crystal & system & theory & remark & ⁶⁹Ga isotropic hyperfine coupling [MHz] & anisotropic part (A∥ − a$_{iso}$)/2 of the ⁶⁹Ga hyperfine interaction [MHz] \\
\hline
hexagonal GaN & (P$_\text{N}$ + Be$_\text{Ga}$) complex, charge 0, spin 1/2, about Cs symmetry, nucleus: Ga with 3 N at 1.92 to 1.94 Å and 1 P at 2.24 Å, 2.24 Å from the atom with the most spin, mean of 2 alike & DD-PBE0 on HSE06 geometries & the isotropic part lacks core polarization & -37.6 & 4.47 \\